First-principles data

Formula, Case, Method, Remark, Gain of s electrons in the atom's sphere (relative to the same atom without the defect)
amorphous phase of In-Ga-Zn-O with 2:3:1 cation stoichiometry, "In atom (with a share of the trapped electrons; neighbours O at 2.08, 2.15 and 2.20 Å; nearest metal Ga at 2.75 Å; 1.77 Å from the defect) at an O vacancy (charge 0; the missing O was bonded to 1 In and 3 Ga; nearest metals In at 1.8 Å, Ga at 2.0 Å, Ga at 2.3 Å, Ga at 2.3 Å and Zn at 3.5 Å)", DFT-r2SCAN, a learned potential made the glass, 0.20